Mg2NiPd (space group P4/mmm); r2SCAN meta-GGA; main component V_zz of the EFG tensor at Mg: -0.02 ×10²¹ V/m²; main component V_zz of the EFG tensor at Ni: -0.61 ×10²¹ V/m²; EFG asymmetry (Ni): 0.00; Ni quadrupolar coupling magnitude: 2.39 MHz; highest Ni NQR frequency: 1.19 MHz; main component V_zz of the EFG tensor at Pd: 0.28 ×10²¹ V/m²
ordered MnCoNiIn0.5Al0.5 (space group P-4m2); r2SCAN meta-GGA; Co magnetic moment: 1.35 μB; Ni magnetic moment: 0.55 μB; In magnetic moment: -0.06 μB; Al magnetic moment: -0.09 μB
Ga4Sb3As (space group I-42m); r²SCAN+rVV10 shifted to the HSE06 gap; calculated absorption onset relative to the band gap: 0.07 eV; direct-transition absorption onset at α = 10 × 10⁴ cm⁻¹: 2.08 eV; direct absorption coefficient at 589 nm: 11 per μm; limiting efficiency of a 0.5-micrometre-thick solar cell based on the direct absorption spectrum: 26.2 %
Gd7YO12 (space group I212121); r2SCAN meta-GGA; main component V_zz of the EFG tensor at Y: -5.53 ×10²¹ V/m²; EFG asymmetry (Y): 0.27